According to r²SCAN, Y₂GeTaN₅ in Cmc2₁ has a germanium electric field gradient (V_zz) of 8.51 ×10²¹ V/m², a (V_xx − V_yy)/V_zz at the Ge site of 0.02, a magnitude of the Ge quadrupole coupling constant of 40.3 MHz, a Ge NQR frequency ν_NQR (highest line) of 6.72 MHz, a tantalum electric field gradient (V_zz) of -8.85 ×10²¹ V/m² and a (V_xx − V_yy)/V_zz at the Ta site of 0.92.
At the r²SCAN level, Ca₂IrAgN in P4/mmm shows a calcium electric field gradient (V_zz) of -3.66 ×10²¹ V/m², a (V_xx − V_yy)/V_zz at the Ca site of 0.63, a magnitude of the Ca quadrupole coupling constant of 3.61 MHz, a Ca NQR frequency ν_NQR (highest line) of 0.742 MHz, a silver electric field gradient (V_zz) of -3.54 ×10²¹ V/m² and a (V_xx − V_yy)/V_zz at the Ag site of 0.00.
According to r²SCAN, CoCr₂Se₄ in Fd-3m has a cobalt electric field gradient (V_zz) of 0.00 ×10²¹ V/m², a chromium electric field gradient (V_zz) of -0.73 ×10²¹ V/m², a (V_xx − V_yy)/V_zz at the Cr site of 0.00, a magnitude of the Cr quadrupole coupling constant of 2.66 MHz, a Cr NQR frequency ν_NQR (highest line) of 1.33 MHz and a selenium electric field gradient (V_zz) of 3.88 ×10²¹ V/m².
According to r²SCAN, CoRh₂Se₂ in Ibam has a selenium electric field gradient (V_zz) of -3.48 ×10²¹ V/m² and a (V_xx − V_yy)/V_zz at the Se site of 0.88.